DFT results

We ran r2SCAN+rVV10//rev-vdW-DF2 on the reaction TiCpCl3* → TiCl3* + (Cp)* on Si/Ti-terminated Ti5Si3(0001) (remark: this method puts whole depositions too far uphill; run without spin, with rev-vdW-DF2's change with spin added; the program warned about an electronic state) and found that its surface reaction energy ΔE, each adsorbate in its own cell is -1.84 eV.